Calculated properties

reaction NiCp(NO)* → Ni(NO)* + (Cp)* on Ni/Si-terminated NiSi(111) precovered with 2.6 N(CH3)2 per nm², periodic surface cell of 1.16 square nanometres by RPBE//rev-vdW-DF2 (remark: the layer rearranges into a higher form than its reference, and a lower one may exist; an adsorbed state may be short-lived; the path may rise further; only an estimate, as no saddle converged; the reactant is unbound in this method, so this means little) => ETS − EIS, with the adsorbed reactant as initial state 1.62 eV
Co [Fm-3m], (112) surface, unreconstructed, vicinal to (111) by RPBE on rescaled PBEsol geometries (remark: not checked against measurements) => surface energy per unit area 2.17 J/m2; vs lab value: Co (Fm-3m): mean surface energy = 2.282 J/m² (high temperature, near melting point)
aqueous cleavage of the Si-O bond of Si(OSiH3)2(O⁻)-OSiH3 (a cluster model of SiO2 in an alkali) by F⁻, with 3 extra explicit water molecules and 1 M etchant, via an associative route by LC-ωPBE-D3(BJ)/SMD//B3LYP-D4 (remark: this method missed its lab check; a structure keeps a stray imaginary mode; continuum solvation is poor at so high a charge) => ΔG of TS2 relative to the separated reactants (Si–O formation and Si–O cleavage, 25 °C) 84.8 kJ mol⁻¹
CH3C(CH)CH3(ads) → CH3C(C)CH3(ads) + H(ads) on Si-terminated Mo5Si3(110) by RPBE//rev-vdW-DF2 => ETS − EIS, with the adsorbed reactant as initial state 0.91 eV
amorphous multicomponent oxide with In, Ga and Zn cations in a mole ratio of 1:4:1, O atom (bonded to 2 Ga and 1 Zn; 2.86 Å from the defect) at an O vacancy (charge +2; the missing O was bonded to 2 Ga and 2 Zn; nearest metals Ga at 2.0 Å, Zn at 2.4 Å, Ga at 2.8 Å, Zn at 2.9 Å and Zn at 3.3 Å) by r²SCAN (remark: not checked against measurements; a learned potential made the glass; without the cell's charged background, about 0.2 eV higher per unit of positive charge; with the core hole its sign may differ) => O 1s XPS binding energy shift (initial-state approximation) referenced to the mean of all O sites in the defect-free film 0.28 eV, change in the atom's initial-state O 1s binding energy on introducing the defect 0.21 eV
As segregated to the Σ3(110) twist grain boundary of bcc Mo, one solute per 0.84 nm² of GB, occupying the most loosely packed Mo site by r²SCAN (remark: this method missed its lab check) => segregation energy ΔE_seg from a bulk Mo substitutional site (negative if bound) -0.07 eV
the aqueous cleavage of the Si-C bond of Si(OH)2F-CH2SiH3 (a cluster model of SiC or SiCO) by two HF, 3 further explicit waters, etchant at 1 mol/L, its parts already together, associative path by PBE0-D3(BJ)/SMD//B3LYP-D4 (remark: this method missed its lab check; B3LYP-D4 and ωB97M-V disagree, so the saddle may be misplaced) => Gibbs energy of activation at 25 °C taken as the largest increase from the reactants or any preceding minimum 143.8 kJ mol⁻¹, log10 k (Eyring, per bond, k in s⁻¹, 25 °C, 1 M preassociated etchant) -12.4
orthorhombic IrSi [Pnma, No. 62], sulfur trapped by the silicon vacancy, S with 6 Ir and 2 Si neighbors, including Si vacancy formation, chemical potentials from gaseous S2 for S and the pure element for Si by PBEsol on rescaled r²SCAN geometries (remark: not checked against measurements) => energy of solution ΔE_sol (ZPE not included) 1.11 eV, zero-point-corrected dissolution energy (zero-point term from r²SCAN) 1.14 eV
a-SiO2 (1.4 free OH nm⁻²), etch step (*O)SiF3 + HCl(g) → *OH + SiClF3(g) (HCl breaking the last Si-O back bond; once the site has reacted with 2 HF), at the silicon atom originally bound to fluorine at 1.56, 1.57 and 1.58 Å and to oxygen at 1.59 Å, with the 1.59 Å bond being cleaved, 1.45 nm² slab model by transition-state theory on HSE06-D3(BJ)//r²SCAN+rVV10 with a ωB97M-V cluster correction (remark: r2SCAN+rVV10 missed its lab check on barriers; one patch of a glass that a learned potential made; one site of one small amorphous model; the surface is metastable, as it has a lower form) => log₁₀ of the barrier-crossing rate (s⁻¹ per free site) from the gas phase at 25 °C and 1 Torr -16.0, log₁₀ of the barrier-crossing rate (s⁻¹ per free site) from the gas phase at 250 °C and 1 Torr -8.3, log₁₀ of the barrier-crossing rate (s⁻¹ per free site) from the gas phase at 600 °C and 1 Torr -4.2, common logarithm of the rate coefficient in s⁻¹ for crossing the barrier from the adsorbed state at 25 °C -11.9, common logarithm of the rate coefficient in s⁻¹ for crossing the barrier from the adsorbed state at 250 °C -1.8, common logarithm of the rate coefficient in s⁻¹ for crossing the barrier from the adsorbed state at 600 °C 3.5
Al-O bond breaking by HBr(aq) in Al2O3 modeled as an Al(OH)2(H2O)-OAl(OH)2(H2O) cluster, 3 additional explicit water molecules, 1 M pre-associated etchant, alternative to the lowest pathway found, incoming group binds to the metal first by PBE0-D3(BJ)/SMD//B3LYP-D4 (remark: this method missed its lab check; the vibrations don't confirm a saddle; the metal has fewer neighbors than in many solids, so may react far more easily than its film; the metal may hold too few waters; ωB97M-V's barriers on metals are below measured ones; forms with a further bridge, which can be much lower, were left out) => Gibbs energy of activation at 25 °C taken as the largest increase from the reactants or any preceding minimum 58.3 kJ mol⁻¹
a Si dangling bond (backed by three C) with added S near the interface of SiO2 on the polar faces of 4H-SiC, 0.8 Å into the 4H-SiC from interface 1, the Si face, (0001), of 4H-SiC against SiO2 by HSE06 (remark: one site in one model; the site was built around H, so may be tight; a lower structure may be missing; the passivant also bonds to other atoms; its depth differs with its charge; not checked against measurements) => Eb(S) at constant q = +1 (vs. free S atom, Eb > 0 means bound) 1.66 eV, binding energy relative to an isolated S atom (positive if bound) with the Fermi level at the 4H-SiC valence band maximum 1.66 eV
hexagonal La2O3 [P-3m1, No. 164], Bi(La), charge +1, spin 1/2, about C3v symmetry, nucleus: La with 7 O at 2.35 to 2.74 Å, 3.58 Å from the atom with the most spin, mean of 3 alike by HSE06 (remark: this charge is never the stable one; the isotropic part lacks core polarization) => principal ¹³⁹La hyperfine coupling of smallest magnitude -3.85 MHz, lanthanum-139 principal hyperfine constant A2 (second largest in magnitude) -4.35 MHz, ¹³⁹La A-tensor principal component (largest in magnitude) -4.46 MHz
reaction SiF3-OZr(OH)3 + H3PO4 (aqueous Si–O cleavage, Zr silicate cluster model), with 3 extra explicit water molecules and 1 M etchant, via an associative route by PBE0-D3(BJ)/SMD//B3LYP-D4 (remark: this method missed its lab check; rough, as its top isn't a saddle; the metal has fewer neighbors than in many solids, so may react far more easily than its film; the metal may hold too few waters; forms with a further bridge, which can be much lower, were left out) => Gibbs energy of activation at 25 °C taken as the largest increase from the reactants or any preceding minimum 58.8 kJ mol⁻¹, log10 of the Eyring rate constant per bond (s⁻¹) at 25 °C and 1 M etchant 2.5
a-In-Zn-O (cation ratio In:Zn = 1:2), O atom (of a hydroxyl; neighbours In at 2.17 Å (which has 5 O), In at 2.33 Å (6 O), In at 2.34 Å (5 O); H at 0.970 Å; 0.97 Å from the defect) at interstitial H (charge +1; as a hydroxyl; nearest metals In at 2.5 Å, In at 2.5 Å, In at 2.6 Å, In at 2.7 Å and In at 3.5 Å), convolved with a 1 eV broadening function, energies calibrated on the observed peak of ZnO by r²SCAN with a full core hole (remark: not checked against measurements; a learned potential made the glass; includes a lasting rearrangement of the glass) => X-ray absorption cross-section σ at O K-edge peak 1 of 2 1.18 Mb, oxygen K-edge photoabsorption cross section at peak 2 of 2 0.79 Mb
intralayer Al interstitial in free-standing monolayer 2H-WS2 by HSE06 (remark: the same atoms are lower as another defect; such sites, shapes and spins missed their lab check) => total spin magnetization for charge state 0 1 Bohr magnetons, nearest-neighbour Al–S distance in charge state 0 2.19 Å, q_Bader(Al), charge state 0 2.27 e, total spin magnetization for charge state -1 2 Bohr magnetons, nearest-neighbour Al–S distance in charge state -1 2.20 Å, q_Bader(Al), charge state -1 2.25 e
amorphous InGaZnO4 (cooled at 3 K/ps), In atom (bonded to 6 O; 3.21 Å from the defect) at an O vacancy (charge +2; the missing O was bonded to 3 Ga; nearest metals Ga at 1.6 Å, Ga at 2.1 Å, Ga at 2.7 Å, Ga at 2.7 Å and In at 3.2 Å) by r²SCAN (remark: such values missed their lab check, which had only other elements; a learned potential made the glass; includes a lasting rearrangement of the glass) => QCC C_Q for In-115 -139 MHz, EFG asymmetry parameter η 0.41
a-In-Zn-O (cation ratio In:Zn = 1:3), In atom (bonded to 5 O; 2.69 Å from the defect) (the higher in coupling of 2 such) at interstitial H (charge +1; as a hydroxyl; nearest metals Zn at 2.4 Å, Zn at 2.5 Å, In at 2.6 Å, In at 2.7 Å and In at 2.7 Å) by LAK on r²SCAN geometries (remark: such values missed their lab check, which had only other elements; a learned potential made the glass) => QCC C_Q for In-115 179 MHz
clean anatase TiO2(101), C atom (bonded to 2 H, C and S) of intact adsorbed BuSH, surface coverage 0.86 nm⁻² by HSE06 ΔSCF on r²SCAN+rVV10 geometries (remark: not checked against measurements) => core-level C 1s binding-energy shift (relative to C bonded to 2 H, C and S in gaseous BuSH) -0.33 eV
hexagonal TaSi2 [P6_222, No. 180], O(i), most stable position, O coordination: 2 Si, O source: O2(g) by r²SCAN (remark: not checked against measurements) => energy of solution ΔE_sol (ZPE not included) -0.08 eV, ZPE-corrected solution energy -0.04 eV
clean (111) surface of copper, N atom (in NH; bonded to H, and to 3 Cu of the surface) of the adsorbed product of the step NH2* → NH* + H* (earlier: NH2 is adsorbed alone), surface coverage 1.14 nm⁻² by PBEsol ΔSCF on r²SCAN+rVV10 geometries (remark: not checked against measurements; the product may have lower forms) => XPS chemical shift of N 1s vs. N bonded to 3 H in NH3(g) (adsorbate-free surface work function added) -3.97 eV
W replacing Zn, plus added H, near the interface of an amorphous Al2O3 layer on amorphous InGaZn4O7, a-Al2O3 side of interface 1, d = 0.0 Å by HSE06 (remark: one site in one model; the glass itself may hold the carrier; the passivant doesn't stay bonded at the defect; its depth differs with its charge; this method missed its lab check) => defect level (+5/+4) above EV of a-InGaZn4O7 1.82 eV, defect level (+4/+3) above EV of a-InGaZn4O7 2.05 eV
CH3F/Rh(100) by RPBE//rev-vdW-DF2 (remark: the same calculation in rev-vdW-DF2 missed its lab check) => adsorption energy E_ads (negative = bound) 0.12 eV, formation energy referenced to gas-phase CH4, HF and H2 1.33 eV
otherwise clean Ge(001)-(2×1) surface, reaction BCl* → B* + Cl* (decomposition of an adsorbed fragment; the group's Cl moves to a surface Ge atom that is bonded to its site) bridging neighbouring atoms of two dimers in one row (Ge and Ge), 2.56 nm² simulation cell by r²SCAN+rVV10 (remark: the reference surface relaxed to a lower form; the surface rearranged as it relaxed) => r(Cl-Ge), bond formed, in the product geometry 2.19 Å
hydroxylated monoclinic HfO2(-111) with 2.3×10¹⁴ cm⁻² terminal and 2.3×10¹⁴ cm⁻² bridging OH groups, reaction O-H* + Mn(EtCp)2 → O-Mn(EtCp)* + EtCpH (first ligand exchange), 1.31 nm² simulation cell by r²SCAN+rVV10 (remark: the gas's spin state is unsure) => change in the reaction energy on including ZPE, for separated reactants going to separated products -0.01 eV
Zr2Al2O7 with an amorphous structure, reaction Zr-O + H2 → Zr-H + H-O of one molecule with one Zr-O bond, for a single typical 2.21 Å bond, target Zr 7-fold coordinated by O, leaving O attached to 2 Al and 1 Zr at 97° and 139° to the bond by r²SCAN+rVV10 (remark: a learned potential made the glass; other bonds change too; the attacked bond doesn't fully break) => change in zero-point energy on reaction (from the free molecule and the empty glass) 0.27 eV
monolayer NbOClBr of NbOI2 type, Cl-top and Br-bottom, coherent switching, fixed cell by r²SCAN+rVV10 (remark: not checked against measurements) => barrier to ferroelectric switching 18.18 meV per 8-atom cell
cubic TiRu [Pm-3m, No. 221], vacancy-assisted Na migration, Ru-site substitutional–vacancy pair, vacancy also on the Ru site by r²SCAN (remark: not checked against measurements; an upper bound; activation energies built on it missed their lab check) => 3D migration barrier 4.10 eV, highest saddle-point energy for solute jumps, relative to the most stable solute–vacancy pair 1.61 eV
gaseous CoCl2(OMe2), name: dichloro(dimethyl ether)cobalt by binary-encounter-Bethe (BEB) theory on G0W0 levels//ωB97X-D3(BJ) (remark: not checked against measurements) => total ionization cross section at an incident electron energy of 100 eV 17.0 Å², total ionization cross section at an incident electron energy of 200 eV 14.2 Å², total ionization cross section at an incident electron energy of 500 eV 8.78 Å², total ionization cross section at an incident electron energy of 1000 eV 5.45 Å²
monoclinic Al7BN8 [Cm, No. 8], Nb(B), atomically ordered alloy by r²SCAN (remark: the spin is unsure) => Nb site-projected magnetic moment inside the PAW augmentation sphere, defect charge -1 1.72 Bohr magnetons
hydroxylated (0001) surface of wurtzite ZnO with 5.6 bridging OH groups per nm², surface O atom (bonded to Zn, and to Sn of the adsorbate; 0.6 Å above the adsorbate-free surface's top heavy atom) beside the adsorbed product of the step O-SnCl3* + H2O → O-SnCl2(OH)* + HCl (earlier: SnCl4 binds at O-H and loses Cl as HCl), surface coverage 0.92 nm⁻² by PBEsol ΔSCF on r²SCAN+rVV10 geometries (remark: its lab check passed, but had no case like this; the slab has an unscreened polarization field; the slab's own field lowers the top's lines by roughly 0.2 eV against the substrate's; the product may have lower forms) => BE(O 1s) relative to E_vac of the surface prior to adsorption (single-line experimental calibration) 532.69 eV, O 1s BE shift from the substrate signal -0.84 eV
amorphous In-Ga-Zn oxide (In:Ga:Zn = 1:3:6), Zn atom (bonded to 5 O; 3.20 Å from the defect) at interstitial H (charge -1; as H on metal; nearest metals Zn at 1.7 Å, Ga at 1.9 Å, Ga at 2.8 Å, In at 2.8 Å and Zn at 2.9 Å) by r²SCAN (remark: such values missed their lab check; a learned potential made the glass; usually not the lowest form at this charge) => ⁶⁷Zn NMR quadrupolar coupling parameter C_Q -11.7 MHz, EFG asymmetry parameter η 0.27
orthorhombic ZrSi2 [Cmcm, No. 63], vacancy-assisted K migration, on Si's site, paired with a Si vacancy, axes c < a < b by optB86b-vdW on r²SCAN geometries (remark: not checked against measurements; activation energies built on it missed their lab check) => Em along [100] 1.74 eV, in-plane (010) migration barrier, upper bound 1.77 eV, upper bound on the migration barrier for three-dimensional diffusion 3.04 eV, highest saddle-point energy for solute jumps, relative to the most stable solute–vacancy pair 1.74 eV